Calculated properties

* Ge2O6TiZr (R3m): MACE-MPA-0 (machine-learned potential) formation energy -2.44 eV per atom
* CaGeLi2O4 (I-42m), -1.5% (001) biaxial strain, out-of-plane dimension fixed: rigid-ion Morse (force field) energy relative to the unstrained cell 5.361 meV/atom, mean in-plane stress, positive in tension -5.446 GPa
* Pt2SSe7Ti2 (P3m1): PBE+D3(BJ) lattice constant a 3.620 Å, lattice constant c 21.55 Å, density 7.271 g/cm³, mean distance to the nearest neighbour 2.516 Å
* CGeInV (R3m): PET-OMat-S (machine-learned potential) bulk modulus 71 GPa
* C2Cu3Ru3Sc2 (P-4m2): PBE density 7.668 g/cm³, mean distance to the nearest neighbour 2.161 Å, lattice constant a 4.047 Å, lattice constant c 8.037 Å, mean distance from the Cu site to its 2 nearest neighbours 1.998 Å
* Ga2HfO6Sr (R32): PBEsol hole mass (harmonic mean over directions) 2.156 m_e
* Na6O8SiW (P2): PBEsol density 4.232 g/cm³, mean distance to the nearest neighbour 1.952 Å, lattice constant a 5.274 Å, lattice constant b 6.626 Å, lattice constant c 5.619 Å, β of the conventional cell 107.3 °
* GeP, sheet: PBEsol ionization energy 5.64 eV
* MnS8Ta4 (P6_3/mmc), (0001) biaxial strain, ε = +2.4%: CHGNet 0.3.0 (machine-learned potential) energy relative to the unstrained cell 9.806 meV/atom, mean in-plane stress, positive in tension 3.386 GPa
* LaRuSi (P4/nmm), (001) biaxial strain, ε = -4.5%: SevenNet-0 (machine-learned potential) energy relative to the unstrained cell 37.27 meV/atom, mean in-plane stress, positive in tension -6.022 GPa
* Ge2O8SiZr (C2), +3% (001) biaxial strain, out-of-plane dimension fixed: PBE computed band gap 4.17 eV
* HfO8Zr3 (P-42m), (110) biaxial strain, ε = -1%: PBEsol strain normal to the (110) plane 0.824 %